## amorphous SiO2 of ordinary density, built by bond switching, reaction Si-O + H2 → Si-H + H-O of one molecule with one Si-O bond, at the bond with the lowest transition state found
r2SCAN on r2SCAN+rVV10 geometries results
remark: barely checked against measurements; the glass is a bond-switching model; probably about 0.2 eV too low, to judge by coupled cluster on molecules; the attacked bond doesn't fully break
activation barrier ΔE‡ referenced to the molecule's most stable precursor state at the bond: 1.98 eV